Calculations on antipolar orthorhombic (Pbca) Hf0.5Zr0.5O2 with Gd on 6.25% of the cation sites and compensating vacancies on 1.56% of the O sites (stress-free, one quasi-random Hf15Zr15Gd2O63 cell) with r2SCAN+rVV10 yield an average Bader charge of Gd of 2.19 e, an average Bader charge of Hf of 2.73 e, an average Bader charge of Zr of 2.69 e and an average Bader charge of O of -1.36 e. With LDA on r2SCAN+rVV10 geometries, we obtain for a free-standing Hf$_{0.5}$Zr$_{0.5}$O$_{2}$ slab (parent phase: monoclinic P21/c, orientation: (011), cation layers: 16) (Hf and Zr alternating from plane to plane, clean and uncapped) (remark: not checked against measurements) a γ$_{surf}$ (mean of both faces) of 1.76 J/m², a ΔE vs. bulk monoclinic (P21/c) of 257.7 meV per cation and a magnitude of the vacuum-level step across the film of 0.04 eV.